{"compound": "orthorhombic Cr3O8", "space_group": "Pnnm", "method": "r2SCAN+U", "hole effective mass along the c axis [m₀]": 0.92, "m*_h,b [m₀]": 6.7, "m_h* along a [m₀]": 8.2}
{"compound": "orthorhombic Ba2FeO5Tl", "space_group": "Cmc2_1", "method": "r2SCAN+U", "m_h* along a [m₀]": 8.9, "hole effective mass along the c axis [m₀]": 10}
{"compound": "orthorhombic ClLa4O8P", "space_group": "Pmn2_1", "method": "r2SCAN meta-GGA", "hole effective mass along the c axis [m₀]": 2.3, "m*_h,b [m₀]": 2.6, "m_h* along a [m₀]": 3.2}
{"compound": "Bi2NiRuO6", "space_group": "P21/c", "method": "r2SCAN+U", "hole effective mass at 5° from the a axis [m₀]": 10, "m*_h,b [m₀]": 26}